## amorphous HfO2 surface at a coverage of 6.7 F atoms per nm², C atom (bonded to H and 2 O) of intact adsorbed HCOOH, coverage = 0.84/nm2
HSE06 ΔSCF on r²SCAN+rVV10 geometries results
remark: not checked against measurements; one small patch, and a learned potential made the glass; the surface is metastable, as it has a lower form; at best metastable, as a reacted form is lower; a bond of the surface opens; less sure, as electrons probably drifted into a level that the hole pulls down
EB(C 1s) − EB(C 1s of gaseous HCOOH, site bonded to H and 2 O): -0.47 eV